Calculated properties

We ran DFT-r2SCAN on TiTa3In2C2 (P3m1) and found that its nearest-neighbour Ti–C distance is 2.12 angstrom, its nearest-neighbour Ta–C distance is 2.18 angstrom, its nearest-neighbour Ti–In distance is 3.00 angstrom and its nearest-neighbour Ta–In distance is 3.02 angstrom.
When AgSn5As4 (I4/mmm) is calculated with DFT-r2SCAN, the DOS at the Fermi level (SOC included) is 0.38 per eV per atom.